First-principles data

Q: What does HSE06+SOC give for AlxGa1−xSb (x = 0.8125)/AlAs1−xSbx (x = 0.9375) (substrate: Al0.8125Ga0.1875Sb(001))?
A: The conduction band offset ΔEc (positive if lower in Al0.8125Ga0.1875Sb) is -0.052 eV, the valence band offset ΔEv (positive if lower in AlAs0.0625Sb0.9375) is 0.101 eV, the calculated energy gap of Al0.8125Ga0.1875Sb is 1.442 eV and the calculated energy gap of AlAs0.0625Sb0.9375 is 1.490 eV.